Calculated properties

formula & symmetry & functional & E_form [eV per atom] \\
\hline
Sr2LaAl9 & R-3m & LDA & -0.31 \\